AgCuAl2 [P4mm], (110) surface, 6.0 Å film by PBEsol -> average distance from each atom to its closest neighbor 2.630 Å, geometric slab thickness excluding atomic radii 4.343 Å, shortest interatomic distance 2.444 Å
Zr₃O [P6₃22, #182], sulfur at the oxygen position (S_O), 1-in-6 replacement by PBEsol -> unit-cell parameter a 5.631 Å, c 5.258 Å, average distance from the dopant site to its 6 nearest neighbors 2.415 Å, per-atom volume change ΔV/V_0 3.574 %
(112̄0) HfSiC₂ surface [P3m1, #156], slab thickness = 5.0 Å by r2SCAN -> surface energy 1.85 J m⁻²
(010) α-ZrSi surface, slab thickness = 3.8 Å by r2SCAN (remark: doubtful: it includes the strain energy of another functional's geometry) -> surface energy 1.94 J m⁻²